TM run on barium strontium cobalt phosphide BaSrCo4P8 (P4/mmm), (001) biaxial strain, ε = +2% finished: density of electronic states g(E) within roughly 0.4 eV on either side of the Fermi level = 0.553 states/eV per atom